Al/Al(111), single adatom at an A-type step with alternating Al and Mg edge atoms by RPBE (remark: the adatom is metastable, as it's lower once it enters or rearranges the surface; the added element's arrangement is assumed) => E(step foot) − E(terrace) -0.565 eV
single Zr atom adsorbed at an A-type, square-microfaceted step of Rh(111) by DFT-PBEsol => E(step foot) − E(terrace) -1.088 eV